{"compound": "monoclinic Al3P2As", "space_group": "C2/c", "method": "PET-MAD-S 1.6 (machine-learned potential)", "bulk modulus [GPa]": 97}
{"compound": "V5CuFe4", "space_group": "P4/mmm", "method": "SevenNet-l3i5 (machine-learned potential)", "remark": "doubtful: it relaxed to a cell whose proportions differ from the given one's by over 8%", "bulk modulus [GPa]": 168}
{"compound": "Fe2PtPdNi4", "space_group": "Pmm2", "method": "MACE-MPA-0 (machine-learned potential)", "bulk modulus [GPa]": 200}
{"compound": "Ag3TlGa2Te6", "space_group": "I-4", "method": "PET-OMAD-S (machine-learned potential)", "bulk modulus [GPa]": 45}
{"compound": "monoclinic C18H10F2N2", "space_group": "P21/c", "method": "rVV10", "bulk modulus [GPa]": 14}
{"compound": "Au5Ni4", "space_group": "C2/m", "method": "EAM (force field)", "bulk modulus [GPa]": 145}
{"compound": "tetragonal Fe-Pt-Ni compound Fe2Pt3Ni2", "space_group": "I4mm", "method": "PET-OMat-S (machine-learned potential)", "bulk modulus [GPa]": 98}
{"compound": "tetragonal zirconium niobium palladium antimonide (ZrNbPd12Sb2)", "space_group": "I4/mmm", "method": "DFT-r2SCAN", "bulk modulus [GPa]": 175}
{"compound": "cubic scandium bismuth nitride (Sc3BiN)", "space_group": "Pm-3m", "method": "rev-vdW-DF2", "bulk modulus [GPa]": 102}
{"compound": "Cd2PtO4", "space_group": "Cmmm", "method": "WC", "bulk modulus [GPa]": 125}
{"compound": "rhombohedral manganese nickel fluoride (MnNiF6)", "space_group": "R-3", "method": "DFT-r2SCAN", "bulk modulus [GPa]": 40}
{"compound": "trigonal Mg2TeCl2", "space_group": "P-3m1", "method": "r2SCAN+D3(BJ)", "bulk modulus [GPa]": 30}